## molybdenum-doped rutile GeO$_2$ (P42/mnm), 4.17% Ge-site substitution, 1.5×10²¹ cm⁻³, periodic neutral impurities, r2SCAN lattice of the undoped host, spin-orbit coupling neglected
r²SCAN results
remark: not checked against measurements
calculated mean energy of the second-lowest majority-spin Mo d level in the gap (above the valence band edge): 2.01 eV
calculated bottom of the second-lowest majority-spin Mo d level in the gap (above the valence band edge): 1.98 eV
calculated top of the second-lowest majority-spin Mo d level in the gap (above the valence band edge): 2.04 eV
filling of the second-lowest majority-spin Mo d level in the gap: 100 %
share on Mo of the second-lowest majority-spin Mo d level in the gap: 69 %